Simulation summary

With GFN1-xTB (tight binding), we obtain for Al₄P₂AsSb in Amm2, No. 38 an atomic volume of 22.2 Å3/atom.
Calculations on Ga₃AsN₂ in Cmc2₁, No. 36 with DFT-PBEsol yield a formation energy of -0.34 eV atom⁻¹.
Calculations on Pd₃Ag in Pm3̄m, No. 221 (-1.5% biaxial strain in the (001) plane) with EAM (force field) yield an E_strain of 2.912 meV atom⁻¹ and a mean in-plane stress σ_∥ (positive = tensile) of -2.138 GPa.
Calculations on CdMg2SO2 in Cm with DFT (r2SCAN) yield a mean separation ⟨d⟩ between oxygen and its 4 closest neighbors of 2.089 angstrom and a mean separation ⟨d⟩ between sulfur and its 4 closest neighbors of 2.452 angstrom.